With LAK with a full core hole on r²SCAN geometries, we obtain for an O atom (neighbours Ga at 1.85 Å (which has 4 O), Ga at 1.89 Å (4 O), Zn at 1.93 Å (4 O); 3.27 Å from the defect) at an O vacancy (charge +2; the missing O was bonded to 2 In and 1 Zn; nearest metals In at 2.2 Å, Ga at 2.4 Å, Zn at 2.7 Å, Ga at 3.0 Å and In at 3.0 Å) in amorphous InGaZnO4 (1 eV broadening, energy scale calibrated to ZnO's measured peak) (remark: not checked against measurements; a learned potential made the glass) a peak photoabsorption cross section in the single-peaked O K-edge spectrum of 1.20 Mb.